| formula | space group | theory | theoretical band-gap energy [eV] | lab value |
|---|---|---|---|---|
| Ag2S | Pn-3m | DFT (PBE) | 1.6 | Ag2S (P21/c): band gap 0.9 eV (300 K) |